Simulation summary

Formula & Functional & Shortest interatomic distance across the interface [Å] & Dipole-induced potential shift at the interface [eV] \\
\hline
hexagonal La(0001)/La₄Ti₃O₁₂(0001) stack & r2SCAN+rVV10 & 2.43 & 1.42 \\
YSi(010)/CuScS₂(112̄0) stack & r2SCAN+rVV10 & 2.29 & -1.49 \\
hexagonal C(0001)/hexagonal BN(0001) stack & r2SCAN+rVV10 & 3.35 & -0.08 \\
SrRuO₃(010)/Hg₂GeSe₄(001) stack & r2SCAN+rVV10 & 2.24 & 0.39 \\